First-principles data

the gas-phase ion-pair formation e⁻ + GaFCl → GaF⁺ + Cl⁻ + e⁻ was studied in PBE0-D3(BJ)//ωB97X-D3(BJ) (remark: not checked against measurements), where its E_th (thermochemical, 0 K) equals 8.92 eV.
An In atom (bonded to 5 O; 3.52 Å from the defect) at an O vacancy holding one H (charge -1; as H on metal; the missing O was bonded to 2 In and 2 Zn; nearest metals Zn at 1.9 Å, In at 2.0 Å, In at 2.5 Å, Zn at 2.8 Å and In at 3.5 Å) in amorphous InGaZnO4 (cooled at 270 K/ps) was studied in r²SCAN (remark: not checked against measurements; a learned potential made the glass; metals trap two of the electrons, and in HSE06 such forms are almost never as stable as charge +1; includes a lasting rearrangement of the glass; without the cell's charged background, about 0.2 eV higher per unit of positive charge; with the core hole its sign may differ), where its In 1s binding energy shift in the initial-state approximation, relative to the In mean in the pristine film equals 0.04 eV and its defect-induced initial-state shift in the In 1s binding energy of the same atom equals -0.10 eV.
the gas-phase reaction Zr(CH3)2Cp2 → Zr(CH3)2Cp + Cp was studied in r²SCAN+rVV10//PBE0-D3(BJ) (remark: not checked against measurements), where its enthalpy of reaction at 298 K equals 414.3 kJ mol⁻¹.
the homogeneous gas reaction SiH2I2 + H → SiH2I + HI (abstraction by H) was studied in CCSD(T)//ωB97X-D3(BJ), where its ΔH_rxn at 298 K equals 4.9 kJ mol⁻¹.
a 3-atom Cu cluster on Si(100)-(2×1), with one F on each dimer atom (lowest form found, including any reaction with the surface) was studied in rev-vdW-DF2 (remark: the same calculation in r2SCAN+rVV10 missed its lab check; an atom lies within the surface; includes the cost of raising sunken adatoms to the surface; it reacts with the surface, and a lower structure may well be missing), where its E_b = [n E_adatom/slab − E_cluster/slab − (n − 1) E_slab]/n equals 0.57 eV.
the vapor-phase conversion of Zn(CH3)2 and AlH3 into ZnH(CH3) and AlH2(CH3) by exchange of ligands was studied in collision-limit rate theory on ωB97M-V//ωB97X-D3(BJ) (remark: not checked against measurements; no saddle was found, and the real rate may be far lower), where its upper bound on log10(k_∞/cm³ molecule⁻¹ s⁻¹) at 100 °C equals -9.3, its upper bound on log10(k_∞/cm³ molecule⁻¹ s⁻¹) at 200 °C equals -9.3, its upper bound on log10(k_∞/cm³ molecule⁻¹ s⁻¹) at 300 °C equals -9.2 and its upper bound on log10(k_∞/cm³ molecule⁻¹ s⁻¹) at 400 °C equals -9.2.
Within transition-state theory on CCSD(T)//PBE0-D3(BJ), the gas-phase reaction Al(NEtMe)3 → Al(NHMe)(NEtMe)2 + C2H4 (remark: not checked against measurements) is found to have a lg(k∞/s⁻¹) at T = 200 °C of -18.1, a lg(k∞/s⁻¹) at T = 300 °C of -12.6 and a lg(k∞/s⁻¹) at T = 400 °C of -8.7.
An O atom (bonded to 2 Si at 1.59 Å with an angle of 166°; 6.0 Å into the amorphous SiO2 from the interface) in a stack of SiO2 on fully relaxed (001) Si0.5Ge0.5 was studied in PBEsol ΔSCF on HSE06 geometries (remark: atoms' shifts narrowly missed their lab check; one small model of the interface; the alloy is an ordered stand-in), where its O 1s CLS vs. mean BE inside a-SiO2 equals -0.03 eV, its O 1s binding energy shift without final-state screening, measured from the average line inside the amorphous SiO2 equals -0.21 eV and its O 1s binding-energy shift due to final-state effects (reference: average line inside the amorphous SiO2 film) equals 0.18 eV.